Calculated properties

rev-vdW-DF2 predicts that the band of the C-C stretch of CH3 bonded to C (one mode per cell) at the reacting site after the step O-SiMe3* + ZnEt2 → O-ZnEt* + SiMe3Et (earlier: SiMe3(NMe2) binds at O-H and loses NMe2 as HNMe2) on alpha-cristobalite SiO2 (101) surface carrying 4.9 × 10¹⁴ single silanols/cm² (1.6 nm² cell) (remark: the product may have lower forms) has a mean internuclear distance r of the bonds taking part in the stretch of 1.537 Å.